Calculated properties

1. rhombohedral Sn2Cd3SeTe4 (R3m, no. 160): PBEsol (remark: doubtful: it relaxed to a cell whose proportions differ from the given one's by over 8%) cell volume per atom 27.6 Å³/atom
2. orthorhombic CCl2F3I (Cmce, no. 64): r²SCAN+rVV10 hole conductivity effective mass (directional harmonic mean) 1.291 m_e